| formula | symmetry | system | theory | result |
|---|---|---|---|---|
| CrGaNiO4 | P4_122 | - | r2SCAN+U | formation enthalpy -2.03 eV per atom |
| VAl2O5 | Cmcm | bands: r2scan, kelvin: 600 | r2SCAN+DMFT on the frontier bands at 600 K, paramagnetic | Eg from paramagnetic frontier-band DMFT 3.0 eV; long-lived local moment along one axis from paramagnetic DMFT on the frontier bands 1 μ_B |
| Tl2Au7 | R-3m | (01-18) face | r2SCAN | work function 4.19 eV |
| Al2Ca4Si2O11 | C2 | - | r2SCAN | mass per unit volume 3.62 g/cc; energy relative to the most stable decomposition products 34 meV per atom; cohesion energy 6.24 eV per atom |
| OsCe3Si | Fmmm | - | r2SCAN | mass per unit volume 9.27 g/cc; energy relative to the most stable decomposition products 50 meV per atom; cohesion energy 5.36 eV per atom; D(EF) 1.52 per eV per atom |
| Sr2Fe(CN)2 | Ibam | (130) surface, no spin | r2SCAN | surface energy 0.90 J m⁻² |
| Mn5O8 | C2/m | (110) face | r2SCAN | surface energy 1.10 J m⁻² |
| ordered CdTe0.5Se0.25S0.25 | I-4 | - | r2SCAN | shear modulus 15 GPa; elastic modulus (E) 41 GPa |